Computed values

Ga$_3$P$_2$As [Pmm2] by AM05 (remark: doubtful: it includes the strain energy of another functional's geometry) → formation energy -0.38 eV per atom
Co4Ti3Fe [Im-3m] by SevenNet-l3i5 (machine-learned potential) → formation energy -0.37 eV per atom
Ta$_2$SiP [P4mm] by PET-OMat-S (machine-learned potential) → formation energy -0.46 eV per atom
iron copper sulfide FeCu$_4$S$_4$ [I$\bar{4}$2m] by DFT-PBEsol → formation energy -0.31 eV per atom